Calculated properties

* trigonal GaAlN2 (space group P3m1, No. 156), (0001) in-plane biaxial strain of +2.4%: DFT (PBEsol) out-of-plane strain ε⊥ for the (0001) orientation -1.258 %